Computed values

## terbium thorium selenide Tb6ThSe8 (Cmcm)
r2SCAN results
remark: 4f moments left out
magnetization M: 0.00 Bohr magnetons per atom

## SnCa2BaCsSb (P4/nmm)
r2SCAN+rVV10 results
magnetization M: 0.00 Bohr magnetons per atom

## scandium telluride ScTe3 (P2_1/m)
vdW-DF-cx results
magnetization M: 0.00 Bohr magnetons per atom

## TiO2 (titania) (C2/m)
r2SCANh results
magnetization M: 0.00 Bohr magnetons per atom

## Al5Mg3BiLa12Se27 (P1)
r2SCAN results
magnetization M: 0.00 Bohr magnetons per atom

## titanium osmium iridium silicide Ti4Os7IrSi4 (P-43m)
r2SCAN results
magnetization M: 0.04 Bohr magnetons per atom

## copper scandium oxide CuSc7O12 (R3)
r2SCAN results
remark: the magnetic order is undecided
magnetization M: 0.10 Bohr magnetons per atom

## MgZnInIrTeO8 (P21)
HSE06 results
magnetization M: 0.00 Bohr magnetons per atom

## Ca7BeZn16Sb16 (P3m1)
HSEsol results
magnetization M: 0.00 Bohr magnetons per atom

## K4Li3Tl2Ga3F18 (P-3m1)
r2SCAN results
magnetization M: 0.00 Bohr magnetons per atom

## rubidium lead tin germanide Rb4PbSnGe2 (I-4)
r2SCAN+rVV10 results
magnetization M: 0.00 Bohr magnetons per atom

## TiS (titanium(II) sulfide) (P4/nmm)
r2SCAN+rVV10 results
magnetization M: 0.00 Bohr magnetons per atom

## Sc2Cr2C3 (C2/m)
r2SCAN results
remark: the magnetic order is undecided
magnetization M: 0.00 Bohr magnetons per atom

## GeSi13C14 (Pmm2)
r2SCAN+rVV10 results
magnetization M: 0.00 Bohr magnetons per atom

## Be3MgTe2Se2 (Pmn2_1)
r2SCAN+rVV10 results
magnetization M: 0.00 Bohr magnetons per atom

## barium titanium oxide Ba2Ti3O8 (Cmmm)
r2SCAN results
magnetization M: 0.00 Bohr magnetons per atom